When tetragonal U₄Te₃O₄ [I4/mmm] is calculated with PBEsol, the largest local spin magnetic moment μ_spin is 1.892 Bohr magnetons.
We ran PBEsol on Ga substituting for Hg in HgB4O7 [Pmn21] (1 in 4) (remark: doubtful: two programs disagree under PBEsol) and found that its largest local spin magnetic moment μ_spin is 0.252 Bohr magnetons.